At the r2SCAN+rVV10 level, a surface Zn atom (bonded to 3 O, and to Cl of the adsorbate; 1.3 Å below the adsorbate-free surface's top heavy atom) beside reacted SiH2Cl2 (split into ClH2Si (on O) and Cl (on Zn)) on hydroxyl-covered wurtzite-type ZnO(0001) bearing 5.6 bridge-bonded OH groups per square nanometer (surface concentration Γ = 0.92 nm⁻²) (remark: the slab has an unscreened polarization field; other products may be lower) shows a Zn-O bond distance of 1.95 angstrom and a bond length between surface Zn and adsorbate Cl of 2.38 angstrom.